Calculated properties

2H-ZnS, Cu substituting for Zn, Δμ at the growth limit of lowest defect ΔHf | r²SCAN with HSE06 band edges (remark: further charges may be stable) | formation energy with the Fermi level at midgap 0.04 eV
tetragonal SiS2 (I-42d, #122), Si-on-S antisite defect | HSE06 (remark: further charges may be stable) | transition level (+2/+4) above Ev 0.45 eV | transition level (+2/+4) below Ec 3.75 eV | double donor level (+1/+2) above Ev 1.10 eV | double donor level (+1/+2) below Ec 3.10 eV | donor level (0/+1) above Ev 1.47 eV | donor level (0/+1) below Ec 2.73 eV
alpha-SnSe (Pnma), F on Se's site, in the growth that favours it most | r²SCAN+rVV10 with HSE06 band edges (remark: further charges may be stable) | E_form at the VBM (q = +1) 0.30 eV | E_form at the VBM (q = -1) 2.23 eV
Ca2PdPtZn (Imm2, #44), (110)-oriented surface, terminated by a half layer of Zn over Ca | r²SCAN | E_vac − EF 2.94 eV
Cu2InBSe4 (I-4), (102) surface, ending in Se over Cu2InBSe2 | r²SCAN | mean E_surf 0.37 J m-2 | filled surface-state position with respect to the VB maximum 0.13 eV | average tensile surface stress (τ11 + τ22)/2 0.4 N/m
Ba5In4Te4S7 (Imm2, #44), neutral missing S atom, 2b position, fractional coordinates (0, 0.5, 0.18), sulfur-rich conditions | r²SCAN+rVV10 | formation energy of the unrelaxed defect 3.20 eV | change in net magnetic moment 0.0 Bohr magnetons
cubic InP (F-43m, #216), Be substituting for In paired with Zn substituting for In | HSE06 | association energy (Fermi energy at mid-gap, positive = bound) -0.32 eV | association energy (Fermi energy at the conduction band edge, positive = bound) -0.32 eV
CsBF4 (Pnma, #62), Si substituting for B, Δμ at the growth limit of lowest defect ΔHf | r²SCAN with HSE06 band edges | E_form at the VBM (q = +1) -5.05 eV | E_form at the VBM (q = 0) 1.80 eV | E_form at the VBM (q = -1) 9.42 eV
ZrIn3 (I4/mmm, #139), Ge at infinite dilution | r²SCAN (remark: it replaces In; with a chemical potential of -0.13 eV for the replaced atom) | solution energy referenced to the solute's elemental chemical potential -0.36 eV
CuGa3As2Te2 (P-4m2, #115), (001)-oriented surface, terminated by a half layer of Cu over Te, from the bulk band edges | HSE06 | ionization potential 4.79 eV
anorpiment (As2S3) (P-1), neutral S vacancy, site 2i at 0.1 0.08 0.12, S-rich | r²SCAN+rVV10 | formation enthalpy 0.88 eV
TiSi (Cmcm, #63), dilute B substituting for Si | r²SCAN (remark: with a chemical potential of -0.54 eV for the replaced atom) | solution energy referenced to the solute's elemental chemical potential -0.15 eV